| Crystal | System | Theory | Remark | Bader charge of Co (ground state) [e] | Bader charge of Co (with the core hole, counting its charge) [e] | Local spin moment of Co (ground state) [μB] | Local spin moment of Co (with the core hole) [μB] |
|---|---|---|---|---|---|---|---|
| clean Co(0001) surface | surface Co atom (bonded to 9 Co, and to O of the adsorbate; 0.1 Å above the adsorbate-free surface's top heavy atom; one of 6 alike) beside reacted O2 (split into 2 × O (on Co)), coverage 1.19 per nm² | r²SCAN on r²SCAN+rVV10 geometries | other products may be lower | 0.25 | 0.10 | 1.87 | 0.55 |